- H3PO4-assisted hydrolysis of the Si–O bond in the SiO2 cluster model Si(OSiH3)2(OCH3)-OSiH3 in aqueous solution, plus 3 explicit H2O, etchant conc. 1 M, proceeding associatively: ωB97M-V/C-PCM//B3LYP-D4 (remark: this method missed its lab check) ΔG_RC relative to isolated reactants (T = 25 °C) 21.6 kJ/mol, activation free energy from the separated reactants to the first transition state (Si–O bond formation) at 25 °C 77.6 kJ/mol, relative Gibbs energy of intermediate 1 (adduct, 25 °C, separated reactants = 0) 78.6 kJ/mol, relative Gibbs energy of TS2 (hydrogen transfer, 25 °C, separated reactants as zero) 106.3 kJ/mol, relative free energy at 25 °C of the adduct formed as the second intermediate, with the sum of the isolated reactants set to zero 105.4 kJ/mol, free energy of the third activated complex (H transfer) relative to the sum of the individual reactant free energies at 25 °C 114.2 kJ/mol
- Si-Br bond scission by HF in the halogen-etched Si model cluster Si(SiH3)3-Br in water, plus 2 explicit H2O, etchant conc. 1 M, proceeding associatively: LC-ωPBE-D3(BJ)/SMD//B3LYP-D4 (remark: this method missed its lab check) ΔG_RC relative to isolated reactants (T = 25 °C) 30.1 kJ/mol, ΔG‡(TS1) vs. separated reactants (Si–F formation + H transfer, 25 °C) 35.8 kJ/mol, G_rel of the intermediate (adduct, 25 °C, separated reactants as reference) 20.9 kJ/mol, free energy of the second transition state (Si–Br bond breaking and hydrogen transfer) with respect to the isolated reactants at 25 °C 54.4 kJ/mol, Gibbs free energy of the product complex relative to the separated reactants at 25 °C 7.7 kJ/mol
- ethylenediamine-assisted hydrolysis of the Si–N bond in the silicon nitride cluster model Si(NH2)3-NH2 in aqueous solution, plus 3 explicit H2O, etchant conc. 1 M, proceeding associatively: ωB97M-V/C-PCM//B3LYP-D4 (remark: this method missed its lab check) ΔG_RC relative to isolated reactants (T = 25 °C) 30.9 kJ/mol, ΔG‡(TS1) vs. separated reactants (Si–O formation + H transfer, 25 °C) 68.0 kJ/mol, relative Gibbs energy of intermediate 1 (adduct, 25 °C, separated reactants = 0) 63.0 kJ/mol, relative Gibbs energy of TS2 (hydrogen transfer, 25 °C, separated reactants as zero) 65.9 kJ/mol, relative free energy at 25 °C of the adduct formed as the second intermediate, with the sum of the isolated reactants set to zero 18.4 kJ/mol, free energy of the third transition state (Si-N bond breaking) with respect to the isolated reactants at 25 °C 19.7 kJ/mol
- F⁻-assisted hydrolysis of the Si–Ge bond in SiH2(GeH3)-GeH3 (SiGe cluster model) in aqueous solution, explicit solvation by 3 extra waters, 1 molar etchant, direct channel, not via an adduct: LC-ωPBE-D3(BJ)/SMD//B3LYP-D4 (remark: this method missed its lab check) ΔG_RC relative to isolated reactants (T = 25 °C) 29.5 kJ/mol, Gibbs free energy of the intermediate (bond cleaved, new group on the central atom) relative to the separated reactants at 25 °C 93.6 kJ/mol, relative Gibbs energy of TS2 (hydrogen transfer, 25 °C, separated reactants as zero) 102.5 kJ/mol, Gibbs free energy of the product complex relative to the separated reactants at 25 °C -28.3 kJ/mol
- Ge-N cleavage by aqueous OH⁻ etchant on surface-oxidized Ge nitride (surface cluster model Ge(OH)3-NHGe(OH)3), plus 3 explicit H2O, etchant conc. 1 M, proceeding associatively: PBE0-D3(BJ)/SMD//B3LYP-D4 (remark: this method missed its lab check) ΔG_RC relative to isolated reactants (T = 25 °C) -17.6 kJ/mol, ΔG‡(TS1) vs. separated reactants (Ge–O formation + H transfer, 25 °C) 5.8 kJ/mol, relative Gibbs energy of intermediate 1 (adduct, 25 °C, separated reactants = 0) -12.7 kJ/mol, relative Gibbs energy of TS2 (hydrogen transfer, 25 °C, separated reactants as zero) 6.7 kJ/mol, relative free energy at 25 °C of the adduct formed as the second intermediate, with the sum of the isolated reactants set to zero -15.8 kJ/mol, free energy of the third activated complex (H transfer) relative to the sum of the individual reactant free energies at 25 °C -6.6 kJ/mol
- aqueous cleavage of the Si-O bond of SiF3-OAs(OH)2 (a cluster model of arsenic-doped oxide) by F⁻, plus 3 explicit H2O, etchant conc. 1 M, proceeding associatively: r²SCAN-D4/SMD//B3LYP-D4 (remark: this method missed its lab check) ΔG_RC relative to isolated reactants (T = 25 °C) 11.5 kJ/mol, activation free energy from the separated reactants to the first transition state (Si–F bond formation) at 25 °C 15.0 kJ/mol, relative Gibbs energy of intermediate 1 (adduct, 25 °C, separated reactants = 0) -33.3 kJ/mol, free energy of the second transition state (formation of the Si–O bond) relative to the isolated reactants at 25 °C -8.6 kJ/mol, relative free energy at 25 °C of the adduct formed as the second intermediate, with the sum of the isolated reactants set to zero -26.9 kJ/mol, ΔG(separated reactants → TS3) at 25 °C with 3 H transfers in TS3 -7.2 kJ/mol
- aqueous Ti-O scission with H3PO4 as the etching species (Ti(OH)2F-OTi(OH)3 cluster for TiO2), 3 extra explicit H2O, [etchant] = 1 M, incoming ligand coordinates to the metal first: LC-ωPBE-D3(BJ)/SMD//B3LYP-D4 (remark: this method missed its lab check; includes the metal's uptake of water; the metal may hold too few waters; forms with a further bridge, which can be much lower, were left out) ΔG_RC relative to isolated reactants (T = 25 °C) 4.8 kJ/mol, activation free energy from the separated reactants to the first transition state (Ti–O bond formation) at 25 °C 7.3 kJ/mol, G_rel of the 1st intermediate (intact bond, new metal-bound group other than H2O, T = 25 °C, referenced to separated reactants) -27.0 kJ/mol, relative Gibbs energy of TS2 (hydrogen transfer, 25 °C, separated reactants as zero) -6.7 kJ/mol, G(INT2) − G(separated reactants) at 25 °C (bond intact, new non-aqua ligand on the metal) -19.4 kJ/mol, Gibbs free energy of the product complex relative to the separated reactants at 25 °C 4.9 kJ/mol
- aqueous cleavage of the Si-O bond of Si(CH3)3-OSi(OH)3 (a cluster model of a silylated oxide or low-k film) by F⁻, plus 3 explicit H2O, etchant conc. 1 M, proceeding associatively: PBE0-D3(BJ)/SMD//B3LYP-D4 (remark: this method missed its lab check) ΔG_RC relative to isolated reactants (T = 25 °C) 13.5 kJ/mol, activation free energy from the separated reactants to the first transition state (Si–F bond formation) at 25 °C 97.6 kJ/mol, G_rel of the intermediate (adduct, 25 °C, separated reactants as reference) 84.1 kJ/mol, G_rel(TS2) at 25 °C (Si–O bond rupture, isolated reactants = 0) 88.4 kJ/mol, Gibbs free energy of the product complex relative to the separated reactants at 25 °C 53.1 kJ/mol
- neutral Si–Ge bond hydrolysis in SiH2(OH)–Ge(SiH3)3 (SiGe cluster model) in water, associative pathway in pure water, 3 extra explicit H2O: PBE0-D3(BJ)/SMD//B3LYP-D4 (remark: this method missed its lab check) ΔG_RC relative to isolated reactants (T = 25 °C) 10.0 kJ/mol, relative Gibbs energy of intermediate 1 (adduct, 25 °C, separated reactants = 0) 47.4 kJ/mol, free energy of the second transition state (Si–Ge bond breaking and hydrogen transfer) with respect to the isolated reactants at 25 °C 55.3 kJ/mol, G(INT2) − G(separated reactants) at 25 °C (bond broken, new group on the center) 31.8 kJ/mol, free energy of the third activated complex (H transfer) relative to the sum of the individual reactant free energies at 25 °C 37.2 kJ/mol, Gibbs free energy of the product complex relative to the separated reactants at 25 °C -42.1 kJ/mol
- H3O⁺-assisted cleavage of the In–O bond by HF in water for the In(OH)2(H2O)-OIn(OH)2(H2O) cluster model of In2O3, 3 more waters included explicitly, 1 mol dm⁻³ etchant with its components already associated, metal first takes up the new ligand: r²SCAN-D4/SMD//B3LYP-D4 (remark: this method missed its lab check; includes the metal's uptake of water; the metal may hold too few waters; forms with a further bridge, which can be much lower, were left out) ΔG_RC relative to isolated reactants (T = 25 °C) -136.0 kJ/mol, activation free energy from the separated reactants to the first transition state (In–F bond formation) at 25 °C -92.5 kJ/mol, ΔG of the intermediate vs. separated reactants (bond intact, new ligand other than H2O on the metal, 25 °C) -129.6 kJ/mol, free energy of the second transition state (In–O bond breaking and hydrogen transfer) with respect to the isolated reactants at 25 °C -73.3 kJ/mol, Gibbs free energy of the product complex relative to the separated reactants at 25 °C -86.3 kJ/mol
- the aqueous cleavage of the Y-O bond of Y(OH)2(H2O)-OSi(OH)3 (a cluster model of a silicate of Y) by water, 3 further explicit waters, in pure water, hydrolysis: PBE0-D3(BJ)/SMD//B3LYP-D4 (remark: this method missed its lab check; includes the metal's uptake of water; the metal may hold too few waters; forms with a further bridge, which can be much lower, were left out) ΔG_RC relative to isolated reactants (T = 25 °C) -35.9 kJ/mol, ΔG(separated reactants → TS) at 25 °C for Y–O rupture 2.2 kJ/mol, Gibbs free energy of the product complex relative to the separated reactants at 25 °C -20.6 kJ/mol
- the aqueous cleavage of the Si-O bond of Si(OH)2-O in the ring Si(OH)2O(SiH2O) (a cluster model of strained SiO2) by acid hydrolysis with H3O⁺, 3 further explicit waters, etchant at 1 mol/L, associative path: PBE0-D3(BJ)/SMD//B3LYP-D4 (remark: this method missed its lab check; probably too high, as the hydronium must stay beside the bond) ΔG_RC relative to isolated reactants (T = 25 °C) 24.9 kJ/mol, activation free energy from the separated reactants to the first transition state (Si–O bond formation) at 25 °C 48.0 kJ/mol, relative Gibbs energy of intermediate 1 (adduct, 25 °C, separated reactants = 0) 40.8 kJ/mol, relative Gibbs energy of TS2 (hydrogen transfer, 25 °C, separated reactants as zero) 39.1 kJ/mol, relative free energy at 25 °C of the adduct formed as the second intermediate, with the sum of the isolated reactants set to zero 38.4 kJ/mol, TS3 free energy relative to infinitely separated reactants (Si–O scission with 3 H transfers, T = 25 °C) 46.2 kJ/mol